{"compound": "Ni₂AgCu₅", "space_group": "Pmm2, orthorhombic", "system": "-1% [100] uniaxial strain", "method": "EAM (force field)", "strain energy Es [meV per atom]": 0.370, "stress along the uniaxial loading direction (positive for tension) [GPa]": -0.993}
{"compound": "YAlGeO₅", "space_group": "Pbam, orthorhombic", "system": "+4.5% biaxial strain parallel to (010), zero out-of-plane strain", "method": "PET-OMat-S (machine-learned potential)", "strain energy Es [meV per atom]": 47.64, "avg. in-plane stress (+ = tension) [GPa]": 13.77}
{"compound": "In₂Ga₄Te₃S₃", "space_group": "Cm, monoclinic", "system": "shear strain of +6.75% between the [010] and [001] directions", "method": "r2SCAN+D3(BJ)", "strain energy Es [meV per atom]": 4.151, "tangential stress [GPa]": 0.723}
{"compound": "Sc₈In₂AlGa", "space_group": "Imm2, orthorhombic", "system": "+3% isotropic strain within the (100) plane", "method": "PET-OMat-S (machine-learned potential)", "strain energy Es [meV per atom]": 13.32, "avg. in-plane stress (+ = tension) [GPa]": 2.975}
{"compound": "laitakarite (Bi₄Se₃)", "space_group": "R-3m, rhombohedral", "system": "uniaxial [11-20] strain of +2.4%, laterally clamped", "method": "vdW-DF3-opt2", "strain energy Es [meV per atom]": 3.409, "stress along the uniaxial loading direction (positive for tension) [GPa]": 1.745}
{"compound": "LaYSn₂Sb₂O₁₂", "space_group": "P31m, trigonal", "system": "+2.25% biaxial strain parallel to (0001), zero out-of-plane strain", "method": "PBEsol", "strain energy Es [meV per atom]": 14.65, "avg. in-plane stress (+ = tension) [GPa]": 7.565}
{"compound": "BeCdHgSe₃", "space_group": "P3m1, trigonal", "system": "+1% biaxial strain parallel to (0001), zero out-of-plane strain", "method": "PET-OMat-S (machine-learned potential)", "strain energy Es [meV per atom]": 1.595, "avg. in-plane stress (+ = tension) [GPa]": 0.963}
{"compound": "MnP-type MoAs", "system": "shear strain of +4.5% between the [001] and [010] directions", "method": "SevenNet-l3i5 (machine-learned potential)", "strain energy Es [meV per atom]": 4.219, "tangential stress [GPa]": 1.827}